rev-vdW-DF2//r2SCAN+rVV10 gives the etch reaction 1/2 Y2O3(s) + 3 CH3OH(g) → Y(OCH3)3(g) + 1.5 H2O(g) of bulk Y2O3 (Ia-3) (remark: only r2SCAN+rVV10 has a lab check's verdict) an overall reaction energy per atom removed of 2.60 eV.
HSE06-D3(BJ)//r2SCAN+rVV10 predicts that the etch reaction ZrF4(s) + 3 HNMe2(g) → ZrF(NMe2)3(g) + 3 HF(g) of bulk solid phase of ZrF4 (C2/c) (remark: only r2SCAN+rVV10 has a lab check's verdict) has an overall reaction energy per atom removed of 5.64 eV.
ωB97M-V//r2SCAN+rVV10 predicts that the reaction Sc* + 3 F* + 2 CH3SH(g) → Sc vacancy + ScF(SCH3)2(g) + 2 HF(g) at a top Sc atom (originally bonded to 5 F) on ScF3(100) slab at its fivefold-coordinated site (periodic surface cell, 1.62 nm² in area) (remark: r2SCAN+rVV10 missed its lab check on which materials etch; includes a rearrangement of the surface; the vacancy's form may be peculiar to r2SCAN+rVV10) has an overall reaction energy per atom removed of 7.38 eV.
ωB97M-V//r2SCAN+rVV10 gives the reaction Pb* + 2 F* + 2 SiBr4(g) → Pb vacancy + PbBr2(g) + 2 SiFBr3(g) at a top Pb atom (originally bonded to 7 F) on (111) face of β-PbF2 (periodic surface cell, 1.35 nm² in area) (remark: r2SCAN+rVV10 missed its lab check on which materials etch; may include a rearrangement of the surface; the vacancy's form may be peculiar to r2SCAN+rVV10) an overall reaction energy per atom removed of 0.62 eV.
HSE06-D3(BJ)//r2SCAN+rVV10 gives the reaction Sn* + 4 F* + 2 PEt3(g) → Sn vacancy + SnF4(PEt3)2(g) at a top Sn atom (originally bonded to 5 O and 1 F) on fluorinated (110) face of rutile-phase SnO2 carrying 9.3 fluorine atoms per square nanometer (periodic surface cell, 1.29 nm² in area) (remark: not checked against measurements; sensitive to the slab's thickness) an overall reaction energy per atom removed of 2.85 eV.
RPBE//r2SCAN+rVV10 predicts that the reaction Sn* + 4 F* + 2 Hdmae(g) → Sn vacancy + SnF2(dmae)2(g) + 2 HF(g) (dmae = 2-dimethylaminoethoxide) at a top Sn atom (originally bonded to 6 F) on (001) facet of SnF4 (periodic surface cell, 1.65 nm² in area) (remark: r2SCAN+rVV10 missed its lab check on which materials etch) has an overall reaction energy per atom removed of 1.27 eV.
rev-vdW-DF2//r2SCAN+rVV10 gives the etch reaction GaF3(s) + Hdmae(g) → GaF2(dmae)(g) + HF(g) (dmae = 2-dimethylaminoethoxide) of bulk solid phase of GaF3 (R-3c) (remark: only r2SCAN+rVV10 has a lab check's verdict) an overall reaction energy per atom removed of 1.26 eV.
ωB97M-V//r2SCAN+rVV10 gives the reaction Hf* + 4 F* + 4 HBr(g) → Hf vacancy + HfBr4(g) + 4 HF(g) at a top Hf atom (originally bonded to 6 F; already out on the surface, 6.3 Å from its lattice site) on fluorinated (-111) surface of monoclinic HfO2 with 18.3 F atoms per nm² (reconstructed surface, 1.31 nm² cell) (remark: r2SCAN+rVV10 missed its lab check on which materials etch; the surface has many rebuilt forms, and lower ones may exist; the surface is metastable, as it has a lower form) an overall reaction energy per atom removed of 3.36 eV.
r2SCAN+rVV10 predicts that the reaction Al* + 3 F* + 3 Hacnac(g) → Al vacancy + Al(acnac)3(g) + 3 HF(g) (acnac = 4-iminopent-2-en-2-olate) at a top Al atom (originally bonded to 3 F and 3 O) on fluorinated α-Al2O3(0001), with 10.2 F per nm² (in a rebuilt form of the surface, 1.37 nm² cell) (remark: this method missed its lab check on which materials etch; the surface has many rebuilt forms, and lower ones may exist) has an overall reaction energy per atom removed of 4.37 eV.
rev-vdW-DF2//r2SCAN+rVV10 gives the etch reaction InF3(s) + 2 Hdmae(g) → InF(dmae)2(g) + 2 HF(g) (dmae = 2-dimethylaminoethoxide) of bulk solid phase of InF3 (R-3c) (remark: only r2SCAN+rVV10 has a lab check's verdict) an overall reaction energy per atom removed of 1.75 eV.
ωB97M-V//r2SCAN+rVV10 predicts that the etch reaction ZnF2(s) + 2 THF(g) → ZnF2(THF)2(g) of bulk solid phase of ZnF2 (P42/mnm) (remark: only r2SCAN+rVV10 has a lab check's verdict) has an overall reaction energy per atom removed of 1.06 eV.
ωB97M-V//r2SCAN+rVV10 predicts that the reaction Y* + 3 F* + SiCl4(g) → YF2Cl(g) + SiFCl3(g) at the added Y atom (originally bonded to 6 F) on (010) YF3 with one additional YF3 unit (periodic surface cell, 1.66 nm² in area) (remark: r2SCAN+rVV10 missed its lab check on which materials etch) has an overall reaction energy per atom removed of 2.89 eV.